ZrGa₂(0 1 0) surface (Cmmm), thickness t = 19.2 Å
functional: r2SCAN meta-GGA
average nearest-neighbor distance ⟨dNN⟩: 2.776 Å
distance between the top and bottom atomic planes of the slab: 17.35 Å
shortest nearest-neighbor distance: 2.715 Å

ordered Mg₀.₄Cd₀.₆S(112̄0) surface (R3̄m), thickness t = 3.8 Å
functional: r2SCAN meta-GGA
average nearest-neighbor distance ⟨dNN⟩: 2.430 Å
distance between the top and bottom atomic planes of the slab: 2.170 Å
shortest nearest-neighbor distance: 2.393 Å